Calculated properties

Ti8AgPdZn2 in #139 by PBEsol -> volume per atom 15.9 Å³ per atom
VPt2Se5Te in #156 by r²SCAN+rVV10 -> elastic constant C13 30.78 GPa, elastic constant C33 25.20 GPa, elastic constant C44 19.06 GPa, largest on-site spin moment 1.675 Bohr magnetons, Poisson's ratio νH in the Hill approximation 0.307